Computed values

Q: What does LAK on r2SCAN geometries give for an H atom (neighbours Zn at 1.76 Å (which has 3 O), Zn at 1.78 Å (4 O); nearest O at 2.26 and 2.35 Å) with the most spin in its sphere at interstitial H (charge 0; as H on metal; nearest metals Zn at 1.8 Å, Zn at 1.8 Å, In at 2.7 Å, Ga at 2.9 Å and In at 3.1 Å) in low-density amorphous InGaZnO<sub>4</sub> (4.75 g/cm³) (remark: a learned potential made the glass; the structure isn't a minimum in HSE06; this form is never the stable one in HSE06)?
A: The one-third of the trace of the ¹H hyperfine tensor is 719 MHz, the principal hyperfine parameter A<sub>ii</sub> of ¹H (smallest in magnitude) is 715 MHz, the second-strongest principal hyperfine coupling to the hydrogen-1 nucleus is 719 MHz and the strongest principal hyperfine coupling to the hydrogen-1 nucleus is 723 MHz.